Simulation summary

When MoSi3C4 (Cm, monoclinic) ([001] axis strained uniaxially by -1%) is calculated with PBE, the longest distance from C to its first shell of neighbours is 2.115 Å and the mean transverse strain is 0.241 %.

We ran PBEsol on RbAgO (P4/nmm) (on the lattice of RbKO) and found that its mean distance to the nearest neighbour is 2.204 Å and its mean distance from the Ag site to its first shell of neighbours is 1.975 Å.

When TaWMo2S8 (P3m1, trigonal) (in the unit cell of TaWMo2Se8) is calculated with r2SCAN (remark: doubtful), the density of states within about 0.4 eV of the Fermi level is 0.181 states/eV per atom.

When SrPbY4O8 (Amm2, orthorhombic) is calculated with r2SCAN, the calculated smallest direct gap is 3.653 eV.